Formula & System & Method & Remark & ΔE_rxn (separated reactants → adsorbed products) [eV] \\
\hline
TiN (100), bare & reaction Ru(EtCp)(dmpd) → C14H19Ru* + H* (by C-H scission, on the surface's metal atoms; Ru(EtCp)(dmpd) = (2,4-dimethylpentadienyl)(ethylcyclopentadienyl)ruthenium), cell footprint 1.16 nm² & optB88-vdW//r2SCAN+rVV10 & not checked against measurements & -0.58 \\